{"formula": "Ga2RhCa", "sg": "No. 62", "xc": "r2SCAN", "real part of the dielectric constant at a wavelength of 633 nm": -0.59, "imaginary relative permittivity (2nk) at 633 nm": 21}
{"formula": "SnZrIr2", "sg": "No. 194", "xc": "r2SCAN", "real part of the dielectric constant at a wavelength of 633 nm": 11, "imaginary relative permittivity (2nk) at 633 nm": 18}
{"formula": "CoMn2Cr", "sg": "No. 225", "xc": "r2SCAN", "real part of the dielectric constant at a wavelength of 633 nm": 17, "imaginary relative permittivity (2nk) at 633 nm": 28}
{"formula": "Al2Zn17", "sg": "No. 166", "xc": "r2SCAN", "real part of the dielectric constant at a wavelength of 633 nm": -37, "imaginary relative permittivity (2nk) at 633 nm": 28}